Crystal; Symmetry; Case; Theory; Remark; Result
HfNb2TiO8; No. 6; Se-on-O substitution (site 4 of 8), 1 of 16 replaced; PBEsol; -; "lattice constant a 6.676 Å; lattice constant b 4.117 Å; lattice constant c 7.898 Å; mean distance from the doped site to its 3 nearest neighbours 2.442 Å; change in volume per atom -0.423 %"
Ag4Hg2Ge2Te3SSe4; No. 1; -; r2SCAN; doubtful: it includes the strain energy of another functional's geometry; formation energy -0.19 eV per atom
Li2HgSiSe4; No. 121; neutral Se vacancy defect, 32-atom simulation cell, with respect to the elemental phases; HSE06; doubtful: it includes the strain energy of another functional's geometry; formation energy 2.63 eV
(001) lanthanum orthoantimonate surface; No. 15; d_slab = 4.1 Å; optB88-vdW; -; ionization energy 5.49 eV
(101) HgGa2Po4 surface; No. 121; d_slab = 11.0 Å; PET-MAD-S 1.6 (machine-learned potential); -; surface energy 0.36 J/m²
ZrNi12; No. 139; neutral Zr on the Ni site (10-fold site), 26-atom simulation cell, Zr-rich chemical potentials; PBEsol; -; formation energy 0.20 eV
NaNpCO5; Pmn21; (100) surface, 4.9 Å film; r2SCAN; -; electron affinity 2.47 eV
Cu2InGaO4; No. 164; neutral O vacancy defect (next to 1 Cu and 3 Ga), 32-atom simulation cell, with respect to the elemental phases; SevenNet-l3i5 (machine-learned potential); -; formation energy 4.28 eV
Ga2AlAsTe2S; Cm; -; HSE06; -; calculated band gap 2.11 eV
GeSbSe; No. 12; two-dimensional crystal, 2 monolayers; r2SCAN+D3(BJ); -; calculated band gap 0.43 eV
(010) Sn6S2SeTe3 surface; No. 12; d_slab = 6.4 Å; HSE06; -; calculated band gap 0.00 eV
KAlSiO4; No. 82; Pb-on-Al substitution, 1 of 4 replaced; mBJ; -; "net spin moment of the cell 1 μB; largest spin moment on one atom 0.185 μB"
BiSb2GaSe6; -; two-dimensional crystal; r2SCAN; -; "calculated widest gap near the Fermi level 0.673 eV; calculated gap between filled and empty levels 0.673 eV"
(11-20) TaMo6 surface; No. 148; d_slab = 11.8 Å; PBEsol; -; surface energy 3.40 J/m²
Ca2NI; No. 194; Sr-on-Ca substitution, 1 of 16 replaced; TASK; -; "calculated widest gap near the Fermi level 3.452 eV; calculated gap between filled and empty levels 3.452 eV"
CaGa4O7; No. 15; Ru-on-Ga substitution (site 2 of 2), 1 of 16 replaced; PBEsol; -; net spin moment of the cell 1 μB